DFT results

At the PBEsol ΔSCF on r2SCAN+rVV10 geometries level, a surface Ru atom (bonded to H and 9 Ru; level with the adsorbate-free surface's top heavy atom) beside the adsorbed product of the step SiMe3* → SiMe2* + Me* (earlier: SiMe3(NMe2) dissociates at its bond to NMe2) on Ru(0001) (clean surface) (0.99 nm⁻² coverage) (remark: its lab check passed, but had no case like this; the product may have lower forms) shows a Ru 3d5/2 binding energy (referenced to the Fermi level, calibrated to one measured line) of 279.64 eV and a Ru 3d5/2 binding energy shift relative to the substrate peak of -0.35 eV.